Calculated properties

compound & symmetry & case & method & remark & E$_{a}$ of Al net-transport diffusivity (not tracer) at 300 °C, ⊥ c [eV] & lg(D$_{⊥c}$/(cm²/s)) of Al, net-transport non-tracer diffusivity, T = 100 °C & lg(D$_{⊥c}$/(cm²/s)) of Al, net-transport non-tracer diffusivity, T = 300 °C & lg(D$_{⊥c}$/(cm²/s)) of Al, net-transport non-tracer diffusivity, T = 400 °C \\
\hline
Al3Hf & I4/mmm & 0.2 at.% excess Al, D022 structure & RPBE + transition-state theory with r2SCAN vibrations & the same calculation in r2SCAN missed its lab check on diffusion in compounds; a lower path may exist & 1.53 & -23.8 & -16.6 & -14.6 \\